Simulation summary

[r²SCAN+U] orthorhombic CuFeO3 (copper iron oxide) [Pnma, orthorhombic]: net magnetization = 0.00 μB/atom
[DFT-HSE06] tetragonal BeCoAlO4 (beryllium cobalt aluminum oxide) [P4122, tetragonal]: B (HSE06) = 240 GPa, shear modulus (HSE06) = 162 GPa, HSE06 Young's modulus = 398 GPa
[DFT-r2SCAN] tetragonal Mn-Co-Al compound Mn3Co4Al(114) [I4/mmm, tetragonal]: E_vac − E_F = 4.52 eV
[HSE06+D3] monoclinic SnS (tin monosulfide) [P21/m, monoclinic]: net magnetization = 0.00 μB/atom
[DFT-r2SCAN] monoclinic LiMgInTe3 (lithium magnesium indium telluride) [Cc, monoclinic]: formation energy = -0.86 eV atom⁻¹
[DFT-PBEsol] tetragonal Be2BPN4(123) [I-4, tetragonal] (remark: may be polar): specific surface energy = 3.19 J/m²
[r²SCANh] CuZn7Ge8O23F [Pm], no spin: volumetric mass density = 6.69 g/cc
[DFT-r2SCAN] beta-calcium nitride: calculated band gap = 1.23 eV [lab value: Ca3N2 (α, anti-bixbyite, Ia-3): band gap = 1.55 eV]
[HSE06, as a correction to r²SCAN+rVV10] PbThO4 [P21/c], (100) surface (remark: about 1.0 eV more on a face of like energy): HSE06 depth of the valence band maximum below the vacuum level = 6.59 eV, HSE06 electron affinity of the most stable surface = 4.09 eV
[r²SCAN+rVV10] Ba4BiSe3 [Pm-3m]: formation energy = -1.93 eV atom⁻¹
[DFT-r2SCAN] tetragonal ordered Mg0.25Cd0.75Te [I-42m, tetragonal]: net magnetization = 0.00 μB/atom
[DFT-r2SCAN] rhombohedral Zn3Re4Si5O6N10 [R3m, rhombohedral], non-spin-polarized: volumetric mass density = 8.00 g/cc, crystal binding energy relative to isolated atoms = 5.51 eV atom⁻¹
[r²SCAN+rVV10] GaAlSe3 [Cc]: volumetric mass density = 4.47 g/cc, energy above the lowest-energy combination of other phases = 8 meV per atom, crystal binding energy relative to isolated atoms = 3.80 eV atom⁻¹
[DFT-r2SCAN] tetragonal Mn-Ru-Ir-Sn compound MnRuIrSn [P42/mmc, tetragonal]: shear modulus = 89 GPa, modulus of elasticity in tension = 233 GPa
[DFT-r2SCAN] orthorhombic HfMoSi (hafnium molybdenum silicide) [Pnma, orthorhombic]: net magnetization = 0.00 μB/atom
[DFT-r2SCAN] cubic ScCo2Si (scandium cobalt silicide) [Fm-3m, cubic], (110) surface plane: specific surface energy = 1.82 J/m²
[DFT-HSE06] rhombohedral NaLaTi2O6 (sodium lanthanum titanate) [R32, rhombohedral]: calculated direct band gap = 3.71 eV
[the study of adsorption in HSE06 (starting from r²SCAN's structures)] Rb3Ba10Cu2Nb15O50 [P2/m], (001) surface: adsorption energy E_ads of H2O calculated with the HSE06 hybrid functional = -0.62 eV
[r²SCAN+rVV10] rhombohedral Tl2NbSe2 (thallium niobium selenide) [R3m, rhombohedral]: net magnetization = 0.00 μB/atom
[DFT-r2SCAN] hexagonal Zr4AlPb2N2 (zirconium aluminum lead nitride) [P63/mmc, hexagonal]: formation energy = -0.99 eV atom⁻¹
[DFT-r2SCAN] rhombohedral YScC (yttrium scandium carbide) [R3, rhombohedral], isolated O impurity: heat of solution of oxygen on the carbon sublattice = -7.17 eV, heat of solution of oxygen on the carbon sublattice at the solubility limit = -0.32 eV, misfit volume of substitutional oxygen on the carbon sublattice = -10.1 Å3
[DFT-r2SCAN] Mg10V2O13 [P-1]: formation energy = -2.88 eV atom⁻¹
[DFT-r2SCAN] orthorhombic barium metasilicate: shear modulus = 31 GPa, modulus of elasticity in tension = 80 GPa
[r²SCAN+rVV10] monoclinic Ag2HgSiSe4 [Pc, monoclinic]: volumetric mass density = 6.24 g/cc, energy above the lowest-energy combination of other phases = 14 meV per atom, crystal binding energy relative to isolated atoms = 3.14 eV atom⁻¹
[DFT-r2SCAN] tetragonal Ti-W-Fe-Al compound TiWFe4Al2(100) [P4/mmm, tetragonal], non-spin-polarized: specific surface energy = 3.24 J/m²
[r²SCANh] cubic Ga32As7P24N [P-43m, cubic]: cell volume per atom = 20.3 Å^3/atom
[DFT-r2SCAN] K2Nb6P3S6 [P63/mcm]: formation energy = -1.32 eV atom⁻¹
[a search for hops corrected in HSE06 (with a learned potential, which alone relaxed some or all structures)] hexagonal LuInO3 (lutetium indium oxide) [P63cm, hexagonal], ion: Cu, by: interstitial, directions: 1: copper interstitial migration energy along the most favorable pathway (HSE06) = 0.88 eV
[r²SCAN+rVV10] monoclinic Sc3TaC3 (scandium tantalum carbide) [C2/m, monoclinic]: cell volume per atom = 13.9 Å^3/atom
[DFT-r2SCAN] LiBiMgMoO6 [Pnma]: formation energy = -2.16 eV atom⁻¹
[DFT-r2SCAN] Li4Sr2YAlSiN6 [Cm]: volumetric mass density = 3.73 g/cc, energy above the lowest-energy combination of other phases = 66 meV per atom, crystal binding energy relative to isolated atoms = 4.52 eV atom⁻¹
[DFT-r2SCAN] Ca10(O2)(PO4)6 [P-3]: cell volume per atom = 12.3 Å^3/atom